Simulation summary

Formula & Space group & Theory & Calculated band gap [eV] \\
\hline
La2NiSn3 & Pmm2 & HSE06 hybrid DFT & 0.00 \\
orthorhombic titanium niobium oxide (TiNbO4) & Cmmm, #65 & mBEEF & 0.00 \\